cubic gallium monoarsenide (GaAs) (F-43m, No. 216), interstitial Zn at the Ga core of the 60° perfect dislocation, Burgers vector 1/2⟨110⟩, line along ⟨110⟩, glide plane (111), core structure: glide set, with a 5/7 ring and a single period, one defect per 16.0 Å of line | r²SCAN | dNN(Zn) at the dislocation core, q = 0: 2.35 Å | Löwdin charge on Zn at the dislocation core in charge state 0: 1.24 e | separation between the most favourable binding site and the centre of the dislocation core in charge state 0: 1.0 Å | excess Voronoi cell volume in the defect-free core at its preferred segregation site (charge state 0): 0.6 %
hexagonal gallium mononitride (GaN) (P6_3mc, No. 186), zinc on the gallium sublattice at a threading edge dislocation with b = 1/3⟨11-20⟩, Burgers vector 1/3⟨11-20⟩, line along [0001], glide plane (1-100), core structure: 5/7 ring, one defect per 10.4 Å of line | r²SCAN | nearest-neighbour distance of Zn in the bulk, charge state -1: 2.02 Å | Löwdin partial charge of Zn in the bulk for the -1 charge state: 1.50 e